hexagonal La2O3 [P-3m1], +1% biaxial strain in the (0001) plane; DFT-PBE; lowest zone-center optical phonon frequency (negative if imaginary) 97.65 cm⁻¹; ε_∞ (isotropic average) 4.766; vs measured: unstrained La2O3 (P-3m1): electronic permittivity = 4 (refractive index squared)
ordered ZnS0.25Se0.75 [P4/mmm]; DFT-PBEsol (remark: doubtful); average DOS within approximately ±0.2 eV of the Fermi level 0.247 states/eV per atom
Al2NiPt [Pmn2_1], under biaxial strain of -1% in the (100) plane; DFT-PBEsol; average DOS within approximately ±0.2 eV of the Fermi level 0.345 states/eV per atom; strain energy E_s 1.806 meV per atom; average in-plane stress (tensile positive) -2.237 GPa
ordered ZnSe0.5Te0.5 [P3m1]; DFT-PBEsol; hole effective mass m_h* harmonically averaged over directions 0.206 m₀; G_Hill 25.15 GPa; VRH Young's modulus 65.66 GPa; elastic constant C11 91.15 GPa; elastic constant C12 41.57 GPa
klockmannite CuSe [P6_3/mmc], -1% uniaxial deformation along [0001]; DFT-PBEsol; mean ε_trans 0.139 %
ReSe4Ti [P-6m2]; PBE+D3(BJ); cell volume per atom 20.3 A^3/atom
Hf2S8TiZr [P-42m], P = 5 GPa; DFT (LDA); calculated energy band gap 0.46 eV
MnFe3 [C2/m], +2% biaxial strain in the (001) plane, other dimensions held; DFT-PBE (remark: doubtful); magnetization M 0.88 Bohr magnetons per atom
AuO2 [Cmcm]; PBE+D4; average DOS within approximately ±0.2 eV of the Fermi level 0.771 states/eV per atom
BaMn4O8 [R-3m]; SevenNet-l3i5 (machine-learned potential); cell volume per atom 15.4 A^3/atom
GaInK2Se4 [I-42m]; mBJ; hole effective mass m_h* harmonically averaged over directions 0.959 m₀
GeHgS2, ultrathin sheet, with the lattice vectors of HgGeSe2; DFT-PBE (remark: doubtful); E_vac − E_CBM 5.40 eV